- AlLi3 (space group #139): DFT-PBE formation enthalpy -0.09 eV atom⁻¹
- zinc tin nitride (ZnSnN2) (space group #29): DFT-r2SCAN formation enthalpy -0.01 eV atom⁻¹
- ordered Ge0.875Si0.125 (space group #8): PBE+D3 formation enthalpy 0.01 eV atom⁻¹
- Co2Ag2AlP (space group P3m1): SevenNet-l3i5 (machine-learned potential) formation enthalpy -0.14 eV atom⁻¹